DFT results

hexagonal La(OH)$_{3}$
functional: r2SCAN
K$_{0}$: 63 GPa

orthorhombic Er$_{2}$Cu$_{2}$Pb (space group No. 65)
functional: r2SCAN
K$_{0}$: 77 GPa